{"formula": "ZrPt2SSe5", "sg": "P3m1", "case": "constrained to the VPt2SSe5 lattice", "xc": "rev-vdW-DF2", "DOS within ~0.2 eV of EF [states/eV per atom]": 0.170}
{"formula": "PrTiGe", "sg": "P4/nmm", "case": "biaxial ε∥ = +1.6%, (100) plane", "xc": "GGA-PBEsol", "remark": "doubtful", "DOS within ~0.2 eV of EF [states/eV per atom]": 3.455, "spin polarization near the Fermi level [%]": 70.55}
{"formula": "Ti2CuAl2", "sg": "R3m", "xc": "GGA-PBEsol", "DOS within ~0.2 eV of EF [states/eV per atom]": 0.799}
{"formula": "CoNi2Sn", "sg": "P4/mmm", "xc": "optB88-vdW+SOC", "DOS within ~0.2 eV of EF [states/eV per atom]": 0.935, "largest local magnetic moment (spin contribution) [Bohr magnetons]": 0.728, "largest magnitude of the atomic orbital moment μL [Bohr magnetons]": 0.058}
{"formula": "NiAgAs", "sg": "F-43m", "xc": "r²SCAN", "DOS within ~0.2 eV of EF [states/eV per atom]": 0.611, "average Fermi velocity [10⁵ m/s]": 6.144, "isotropic shear modulus μ (Hill approximation) [GPa]": 7.04, "Hill Young's modulus EH [GPa]": 20.73, "C11 [GPa]": 147.6, "C12 [GPa]": 105.6}
{"formula": "Zr4GaSiC2", "sg": "P-6m2", "case": "biaxial ε∥ = -1.2%, (10-10) plane", "xc": "GGA-PBEsol", "DOS within ~0.2 eV of EF [states/eV per atom]": 0.344, "strain-induced change in total energy [meV atom⁻¹]": 4.503, "mean in-plane stress (negative in compression) [GPa]": -3.728}
{"formula": "Pb2Hg3SeTe4", "sg": "Immm", "xc": "vdW-DF2", "DOS within ~0.2 eV of EF [states/eV per atom]": 0.400}
{"formula": "La5CoSn", "sg": "P4/mmm", "xc": "GGA-PBEsol", "DOS within ~0.2 eV of EF [states/eV per atom]": 1.241}
{"formula": "Fe5Te4", "sg": "I4/m", "xc": "MVS", "DOS within ~0.2 eV of EF [states/eV per atom]": 0.439, "spin polarization near the Fermi level [%]": -3.03, "largest local magnetic moment (spin contribution) [Bohr magnetons]": 2.868}
{"formula": "Pb2SnZnTe4", "sg": "P4/mmm", "case": "under an applied pressure of 8 GPa", "xc": "HSE", "DOS within ~0.2 eV of EF [states/eV per atom]": 0.117}
{"formula": "Au3Pt4Si", "sg": "P4/mmm", "case": "under an applied pressure of 9 GPa", "xc": "vdW-DF-cx", "DOS within ~0.2 eV of EF [states/eV per atom]": 0.476}
{"formula": "TaNbSi3C5", "sg": "P3m1", "xc": "BEEF-vdW", "DOS within ~0.2 eV of EF [states/eV per atom]": 0.358}